DFT results

We ran DFT (PBE) on a neutral carbon vacancy (site 2 of 2) in hexagonal TaC (space group P6$_3$mc) (supercell of 32 atoms, under tantalum-rich conditions) and found that its formation enthalpy is 1.39 eV.